Simulation summary

r²SCAN+D4 gives orthorhombic SOCl₂ (Pnma) a volume of 23.6 Å³/atom.

HSEsol gives K2CdSiS4 (C2) a theoretical least direct gap of 3.86 eV, a density of 2.65 g/cm³ and an energy above competing phases of 47 meV/atom.

DFT-HSE06 gives hexagonal CsVCl₃ a net moment of 0.00 μB/atom.

DFT-r2SCAN predicts that tetragonal Ca₂EuSbN (P4/mmm) has a largest atomic moment of 6.63 μB, a magnetisation of 0.68 T, a size of the spin polarisation at Fermi level of 86 % and a lead of parallel spins over the best other order of 6 meV per magnetic atom.